Simulation summary

lead tin oxide PbSnO3 (Amm2), +2.25% biaxial strain in the (010) plane, other dimensions held by PBE -> energy difference ΔE with respect to the unstrained lattice 11.06 meV per atom, ⟨σ∥⟩ (tension positive) 5.417 GPa
6H-BaTiO3, -2% biaxial strain in the (0001) plane by rigid-ion Morse (force field) -> energy difference ΔE with respect to the unstrained lattice 11.11 meV per atom, ⟨σ∥⟩ (tension positive) -6.947 GPa
Sn4GeS5Se5 (P3m1), -3% uniaxial strain along [11-20], other dimensions held by PBE+D3(BJ) -> energy difference ΔE with respect to the unstrained lattice 8.041 meV per atom, axial stress under uniaxial loading (tensile positive) -3.723 GPa
W2NbMoGe2Si6 (Pm), +2% biaxial strain in the (001) plane, other dimensions held by PET-MAD-S 1.6 (machine-learned potential) -> energy difference ΔE with respect to the unstrained lattice 13.87 meV per atom, ⟨σ∥⟩ (tension positive) 7.653 GPa